Calculated properties

rev-vdW-DF2//r2SCAN+rVV10 gives the ligand transfer F* + TiCl4 → Cl* + TiFCl3, which hands Cl to a top Zr atom (originally bonded to 6 F) on (100) crystal plane of beta-phase ZrF4, as a surface (1.54 nm² slab cell) (remark: r2SCAN+rVV10 missed its lab check on barriers; a higher saddle may lie on the way; a lower path may exist; the saddle may be that of another motion) an activation energy from the adsorbed state of 0.37 eV, a transition-state energy relative to the separated reactants of -0.17 eV, an E_TS − E_products(ads) of 0.06 eV and a highest overall barrier between any state and a later state, with the desorption step counted of 0.61 eV.

ωB97M-V//r2SCAN+rVV10 predicts that the reaction O-H* + O-Mg(C5H5)* → (O)2Mg* + CpH (later ligand exchange; following O-H* + MgCp2 → O-Mg(C5H5)* + CpH; the grafted Mg is bonded to one O and two OH of the surface) on hydroxylated MgO(111), with 13.1 bridging OH per nm² (0.91 nm² cell) (remark: r2SCAN+rVV10 missed its lab check on barriers; no saddle was found) has an activation energy of 2.68 eV.